{"compound": "RbLi₃Br₄", "space_group": "Pmn2₁, No. 31", "method": "r²SCAN", "V/N [A^3/atom]": 29.9}
{"compound": "Ba₂Rh₃In", "space_group": "P6₃/mmc, No. 194", "method": "r²SCAN", "theoretical band gap [eV]": 0.00}
{"compound": "ThCrP", "space_group": "P4/nmm, No. 129", "method": "r²SCAN", "magnetic moment [μB/atom]": 0.00}
{"compound": "YPtSi", "space_group": "P6₃/mmc, No. 194", "method": "r²SCAN", "ρ [g cm⁻³]": 8.63, "energy of cohesion [eV atom⁻¹]": 6.08, "electronic DOS g(EF) [per eV per atom]": 0.754}
{"compound": "NbNi₂", "space_group": "I4/mmm, No. 139", "method": "r²SCAN", "ρ [g cm⁻³]": 8.96, "decomposition energy (negative if stable) [meV atom⁻¹]": 32, "energy of cohesion [eV atom⁻¹]": 5.48, "electronic DOS g(EF) [per eV per atom]": 0.46}
{"compound": "Mn₃P₃N₈", "space_group": "R3̄m, No. 166", "method": "PBE", "formation enthalpy [eV atom⁻¹]": -0.17}
{"compound": "TlLuF₆", "space_group": "P6̄m2, No. 187", "method": "HSE06", "theoretical Eg (direct) [eV]": 4.15}
{"compound": "alpha-LiVO(PO₄)", "method": "r2SCAN+U", "V/N [A^3/atom]": 10.6}